CrHfF6 (I4/mmm) (no spin) was studied in HSE06 hybrid DFT (remark: doubtful: it includes the strain energy of another functional's geometry), where its energy relative to the ferromagnetic start equals 3341 meV per Cr atom.

Within RPA@r2SCAN, BaSrCrNbO₆ (F-43m, no. 216) (no spin) is found to have an energy relative to the ferromagnetic start of 1378 meV per Cr atom.

YLuCr₂O₈ (I-4m2, no. 119) (no spin) was studied in optB86b-vdW (remark: doubtful: it includes the strain energy of another functional's geometry), where its energy relative to the ferromagnetic start equals 155.4 meV per Cr atom.

Within r2SCAN meta-GGA, Cr₂Pd₃Pt₃ (Fmmm, no. 69) (spins alternating (100) planes) (remark: doubtful: it includes the strain energy of another functional's geometry) is found to have an energy relative to the ferromagnetic start of 63.73 meV per Cr atom.

ordered CrGaSe₀.₅S₂.₅ (Cm, no. 8) (spins alternating (001) planes) was studied in HSE06 hybrid DFT (remark: doubtful: it includes the strain energy of another functional's geometry), where its energy relative to the ferromagnetic start equals 9.38 meV per Cr atom.

CrPt₅P (P4/mmm, no. 123) (spins alternating (001) planes) was studied in r2SCAN-L (remark: doubtful: it includes the strain energy of another functional's geometry), where its energy relative to the ferromagnetic start equals 28.26 meV per Cr atom.

Within r2SCAN meta-GGA, CrPt₆Au (P4/mmm, no. 123) (spins alternating (100) planes) (remark: doubtful) is found to have an energy relative to the ferromagnetic start of -52.55 meV per Cr atom.

Zr₂Nb₃CrN₆ (P3m1, no. 156) (no spin) was studied in DFT (PBEsol) (remark: doubtful), where its energy relative to the ferromagnetic start equals 172.8 meV per Cr atom.

Within r2SCAN meta-GGA, Hf₃Cr₂In₃ (Immm, no. 71) (no spin) (remark: doubtful: it includes the strain energy of another functional's geometry) is found to have an energy relative to the ferromagnetic start of 580.3 meV per Cr atom.

CrPd3Au (C2/c) (spins alternating (001) planes) was studied in r2SCAN-L (remark: doubtful: it includes the strain energy of another functional's geometry), where its energy relative to the ferromagnetic start equals -113.8 meV per Cr atom.

Cs₂CrClBr₅ (I4mm, no. 107) (no spin) was studied in WC (remark: doubtful: it includes the strain energy of another functional's geometry), where its energy relative to the ferromagnetic start equals 898.7 meV per Cr atom.

Within vdW-DF2, Cr2ZrS4 (C2/m) (spins alternating (010) planes) (remark: doubtful: it includes the strain energy of another functional's geometry) is found to have an energy relative to the ferromagnetic start of 24.93 meV per Cr atom.

Within optB88-vdW+U, CrIBr₂ (C2, no. 5) (no spin) (remark: doubtful: it includes the strain energy of another functional's geometry) is found to have an energy relative to the ferromagnetic start of 3296 meV per Cr atom.

RaCrS₂ (P4/nmm, no. 129) (no spin) was studied in DFT-LDA (remark: doubtful: it includes the strain energy of another functional's geometry), where its energy relative to the ferromagnetic start equals 682.3 meV per Cr atom.

Within r2SCAN meta-GGA, layered LiCrO₂ (R-3m, no. 166) (no spin) (remark: doubtful: it includes the strain energy of another functional's geometry) is found to have an energy relative to the ferromagnetic start of 1793 meV per Cr atom.

CrPd₈ (I4/mmm, no. 139) (spins alternating (001) planes) was studied in rVV10 (remark: doubtful: it includes the strain energy of another functional's geometry), where its energy relative to the ferromagnetic start equals -24.57 meV per Cr atom.

Ag2CrSe2F (Pmmn) (no spin) was studied in mBEEF (remark: doubtful: it includes the strain energy of another functional's geometry), where its energy relative to the ferromagnetic start equals 2356 meV per Cr atom.

CsRbMgCrH₆ (P3m1, no. 156) (no spin) was studied in DFT (PBEsol), where its energy relative to the ferromagnetic start equals 893.7 meV per Cr atom.

RbCrI₃ (C2/m, no. 12) (no spin) was studied in DFT (PBEsol), where its energy relative to the ferromagnetic start equals 1299 meV per Cr atom.

Sb₂CrO₂S₃ (I4/mmm, no. 139) (spins alternating (101) planes) was studied in r2SCAN meta-GGA (remark: doubtful: it includes the strain energy of another functional's geometry), where its energy relative to the ferromagnetic start equals 65.29 meV per Cr atom.

β-CrPO₄ (no spin) was studied in DFT (PBEsol), where its energy relative to the ferromagnetic start equals 1344 meV per Cr atom.

RbLi₂CrO₄ (I-42m, no. 121) (no spin) was studied in LDA+U (remark: doubtful: it includes the strain energy of another functional's geometry), where its energy relative to the ferromagnetic start equals 758.5 meV per Cr atom.

Within rev-vdW-DF2, ordered CrAl₀.₅In₀.₅Se₃ (Cm, no. 8) (no spin) is found to have an energy relative to the ferromagnetic start of 980.0 meV per Cr atom.

Within DFT (PBEsol), Cs2LiCrH6 (P-3m1) (no spin) is found to have an energy relative to the ferromagnetic start of 1919 meV per Cr atom.